| formula | theory | remark | result |
|---|---|---|---|
| Cl diffusion along the Σ11 (113)[1-10] symmetric tilt grain boundary in bcc Mo | DFT-PBEsol | the same calculation in r2SCAN missed its lab check | migration activation energy E$_m$ of interstitial(cy) Cl parallel to [1$\bar{1}$0] 0.95 eV; migration activation energy E$_m$ of interstitial(cy) Cl parallel to [33$\bar{2}$] 3.52 eV |
| diffusion of chlorine along the Σ3 (112)[1$\bar{1}$0] symmetrical tilt grain boundary in body-centered cubic tungsten | DFT-PBEsol | the same calculation in r2SCAN missed its lab check; metastable, as the host can rebuild around the defect | migration activation energy E$_m$ of interstitial(cy) Cl parallel to [1$\bar{1}$0] 1.48 eV; migration activation energy E$_m$ of interstitial(cy) Cl parallel to [11$\bar{1}$] 1.39 eV |